crystal  case  method  remark  result
aqueous cleavage of the Ge-O bond of Ge(OH)3-OSi(OH)3 (a cluster model of SiGe's oxide) by H2O2 (keeping its O-O bond)  1 M etchant, 3 more waters treated explicitly, associative channel  LC-ωPBE-D3(BJ)/SMD//B3LYP-D4  this method missed its lab check; the change with temperature is unreliable  log10 of the per-bond transition state theory rate in s⁻¹ at 80 °C in 1 M etchant 2.3
ethylenediamine-mediated aqueous-phase reaction of H2O with the silicon cluster model Si(SiH3)F2-SiH3 that breaks the Si–Si bond  1 M etchant, 3 more waters treated explicitly, associative channel  r2SCAN-D4/SMD//B3LYP-D4  this method missed its lab check; the change with temperature is unreliable  log10 of the per-bond transition state theory rate in s⁻¹ at 80 °C in 1 M etchant 7.6
Ga-N bond oxidation in an aqueous medium with H2O2 as the oxidizing agent (GaN represented by a GaCl2(H2O)-NH2 cluster)  reactants plus 3 explicit H2O, etchant conc. 1 M, multistep oxidative route  PBE0-D3(BJ)/SMD//B3LYP-D4  this method missed its lab check; the change with temperature is unreliable; the metal has fewer neighbors than in many solids, so may react far more easily than its film; the metal may hold too few waters; ωB97M-V's barriers on metals are below measured ones  log10 of the per-bond transition state theory rate in s⁻¹ at 80 °C in 1 M etchant -12.1
solution-phase Si-Si bond oxidation of SiH(SiH3)2-SiH3 (Si cluster model, oxidizer: H2SO5, solvent: water)  microsolvated by 3 additional waters, 1 M etchant with its components preassociated, oxidation in a single step  PBE0-D3(BJ)/SMD//B3LYP-D4  this method missed its lab check; the change with temperature is unreliable  log10 of the per-bond transition state theory rate in s⁻¹ at 80 °C with 1 M preformed etchant complex -5.5; log10 of the per-bond transition state theory rate in s⁻¹ at 130 °C with 1 M preformed etchant complex -4.3
aqueous cleavage of the Si-Si bond of SiH-Si at a corner of a ten-atom cage cut from silicon and capped with H, as on a (111) face (a cluster model of silicon) by F⁻  1 M etchant, 3 more waters treated explicitly, associative channel  ωB97M-V/C-PCM//B3LYP-D4  this method missed its lab check; the change with temperature is unreliable  log10 of the per-bond transition state theory rate in s⁻¹ at 80 °C in 1 M etchant -3.3
Si–O bond-breaking step in the wet etching of SiO2 (modeled by the Si(OSiH3)3-OH cluster) by aqueous HO2⁻ with retention of the etchant's O–O bond  1 M etchant, 3 more waters treated explicitly, associative channel  LC-ωPBE-D3(BJ)/SMD//B3LYP-D4  this method missed its lab check; the change with temperature is unreliable  log10 of the per-bond transition state theory rate in s⁻¹ at 80 °C in 1 M etchant 1.3
Ge-N cleavage by F⁻(aq) in Ge(OH)3-NH2 (oxidized Ge nitride surface, cluster model)  1 M etchant, 3 more waters treated explicitly, associative channel  PBE0-D3(BJ)/SMD//B3LYP-D4  this method missed its lab check; the change with temperature is unreliable  log10 of the per-bond transition state theory rate in s⁻¹ at 80 °C in 1 M etchant 5.7
aqueous cleavage of the Si-N bond of Si(OH)2-NH in the ring Si(OH)2NH(SiH2NH)2 (a cluster model of silicon nitride) by water  +3 explicit H2O, pure H2O, direct, no adduct  r2SCAN-D4/SMD//B3LYP-D4  this method missed its lab check; the change with temperature is unreliable; ωB97M-V's Si-N barriers are far below those from measured etch rates  log10 of the pseudo-first-order Eyring rate constant per bond in s⁻¹ at 80 °C in pure water -1.0; log10 of the pseudo-first-order Eyring rate constant per bond in s⁻¹ at 160 °C in pure water 0.0
aqueous-phase OH⁻ attack cleaving the Si–O linkage of a SiF3-OB(OH)2 cluster representing borosilicate glass  1 M etchant, 3 more waters treated explicitly, associative channel  DLPNO-CCSD(T)/CBS//B3LYP-D4 plus ωB97M-V/SMD solvation  this method missed its lab check; the change with temperature is unreliable  log10 of the per-bond transition state theory rate in s⁻¹ at 80 °C in 1 M etchant 0.9
solution-phase Si-Si bond oxidation of Si(OH)3-SiH3 (Si cluster model, oxidizer: H2O2, solvent: water)  reactants plus 3 explicit H2O, etchant conc. 1 M, multistep oxidative route  LC-ωPBE-D3(BJ)/SMD//B3LYP-D4  this method missed its lab check; the change with temperature is unreliable  log10 of the per-bond transition state theory rate in s⁻¹ at 80 °C in 1 M etchant -7.4
the aqueous cleavage of the Si-O bond of Si(OSiH3)2(OH)-OSiH3 (a cluster model of SiO2) by HF with HCl  3 further explicit waters, etchant at 1 mol/L, its parts already together, associative path  ωB97M-V/C-PCM//B3LYP-D4  this method missed its lab check; the change with temperature is unreliable  log10 of the per-bond transition state theory rate in s⁻¹ at 80 °C with 1 M preformed etchant complex 1.0
the aqueous cleavage of the Si-Si bond of Si(SiH3)F2-SiH3 (a cluster model of silicon) by water (helped by NH3)  3 further explicit waters, etchant at 1 mol/L, associative path  r2SCAN-D4/SMD//B3LYP-D4  this method missed its lab check; the change with temperature is unreliable  log10 of the per-bond transition state theory rate in s⁻¹ at 80 °C in 1 M etchant 5.9
Ge–Ge bond rupture on HF2⁻ attack in aqueous medium (germanium represented by the cluster GeHF2–GeH3)  1 M etchant, 3 more waters treated explicitly, associative channel  PBE0-D3(BJ)/SMD//B3LYP-D4  this method missed its lab check; the change with temperature is unreliable; B3LYP-D4 and ωB97M-V disagree, so the saddle may be misplaced; ωB97M-V's barriers for Ge and SiGe are far above those from measured etch rates  log10 of the per-bond transition state theory rate in s⁻¹ at 80 °C in 1 M etchant -9.1
Si-Si bond cleavage in Si(SiH3)2(OH)-SiH3 (a cluster model of silicon) by NH3 in aqueous solution  reactants plus 3 explicit H2O, etchant conc. 1 M, direct non-adduct route  DLPNO-CCSD(T)/CBS//B3LYP-D4 plus ωB97M-V/SMD solvation  this method missed its lab check; the change with temperature is unreliable  log10 of the per-bond transition state theory rate in s⁻¹ at 80 °C in 1 M etchant -8.6
hydrolytic cleavage of the Si–H bond in Si(SiH3)F2-H (a cluster representing silicon) in liquid water  in neat water with 3 additional explicit waters, associative route  PBE0-D3(BJ)/SMD//B3LYP-D4  this method missed its lab check; the change with temperature is unreliable  log10 of the pseudo-first-order Eyring rate constant per bond in s⁻¹ at 80 °C in pure water 3.6; log10 of the pseudo-first-order Eyring rate constant per bond in s⁻¹ at 160 °C in pure water 3.9
the aqueous cleavage of the Ge-Ge bond of Ge(GeH3)2(OH)-GeH3 (a cluster model of germanium) by HF2⁻  3 further explicit waters, etchant at 1 mol/L, direct path with no adduct  PBE0-D3(BJ)/SMD//B3LYP-D4  this method missed its lab check; the change with temperature is unreliable; ωB97M-V's barriers for Ge and SiGe are far above those from measured etch rates  log10 of the per-bond transition state theory rate in s⁻¹ at 80 °C in 1 M etchant -8.4
the aqueous cleavage of the Si-N bond of Si(OH)3-NHBH2 (a cluster model of SiBN) by HF2⁻  3 further explicit waters, etchant at 1 mol/L, associative path  r2SCAN-D4/SMD//B3LYP-D4  this method missed its lab check; the change with temperature is unreliable; ωB97M-V's Si-N barriers are far below those from measured etch rates  log10 of the per-bond transition state theory rate in s⁻¹ at 80 °C in 1 M etchant 1.8
HF2⁻ attack on a TaO(OH)2-OTaO(OH)2 cluster representing Ta2O5 with Ta–O bond rupture in aqueous medium  3 additional explicit waters, etchant concentration 1 mol/L, via initial coordination of the entering group to the metal  r2SCAN-D4/SMD//B3LYP-D4  this method missed its lab check; the change with temperature is unreliable; rough, as its top isn't a saddle; the metal has fewer neighbors than in many solids, so may react far more easily than its film; the metal may hold too few waters; ωB97M-V's barriers on metals are below measured ones; forms with a further bridge, which can be much lower, were left out  log10 of the per-bond transition state theory rate in s⁻¹ at 80 °C in 1 M etchant 1.2
Si–Si bond scission by H2F3⁻ in water for the silicon model cluster SiH(SiH3)2–SiH3  1 M etchant, 3 more waters treated explicitly, associative channel  r2SCAN-D4/SMD//B3LYP-D4  this method missed its lab check; the change with temperature is unreliable  log10 of the per-bond transition state theory rate in s⁻¹ at 80 °C in 1 M etchant -4.9
nucleophilic cleavage of the Si–Si bond by HO2⁻(aq) (O–O intact) in the silicon model cluster Si(OH)3-SiH3  1 M etchant, 3 more waters treated explicitly, associative channel  PBE0-D3(BJ)/SMD//B3LYP-D4  this method missed its lab check; the change with temperature is unreliable  log10 of the per-bond transition state theory rate in s⁻¹ at 80 °C in 1 M etchant 4.8
aqueous cleavage of the Si-O bond of Si(OH)3-OH by water (helped by H3PO4)  1 M etchant, 3 more waters treated explicitly, associative channel  PBE0-D3(BJ)/SMD//B3LYP-D4  this method missed its lab check; the change with temperature is unreliable  log10 of the per-bond transition state theory rate in s⁻¹ at 80 °C in 1 M etchant -0.1; log10 of the per-bond transition state theory rate in s⁻¹ at 160 °C in 1 M etchant 0.3
reaction Si(OH)3-OTi(OH)3 + HF2⁻ (aqueous Si–O cleavage, Ti silicate cluster model)  1 M etchant, 3 more waters treated explicitly, associative channel  r2SCAN-D4/SMD//B3LYP-D4  this method missed its lab check; the change with temperature is unreliable; the metal has fewer neighbors than in many solids, so may react far more easily than its film; the metal may hold too few waters; forms with a further bridge, which can be much lower, were left out  log10 of the per-bond transition state theory rate in s⁻¹ at 80 °C in 1 M etchant 5.4
the aqueous cleavage of the Si-Si bond of Si(GeH3)2(OH)-SiH3 (a cluster model of SiGe) by water  3 further explicit waters, in pure water, direct path with no adduct  LC-ωPBE-D3(BJ)/SMD//B3LYP-D4  this method missed its lab check; the change with temperature is unreliable  log10 of the pseudo-first-order Eyring rate constant per bond in s⁻¹ at 80 °C in pure water -6.1; log10 of the pseudo-first-order Eyring rate constant per bond in s⁻¹ at 160 °C in pure water -4.0
cleavage of the Si–O bond by aqueous F⁻ in the Si(OSiH3)(OH)2-OSiH3 cluster model of SiO2  1 M etchant, 3 more waters treated explicitly, associative channel  ωB97M-V/C-PCM//B3LYP-D4  this method missed its lab check; the change with temperature is unreliable  log10 of the per-bond transition state theory rate in s⁻¹ at 80 °C in 1 M etchant 2.7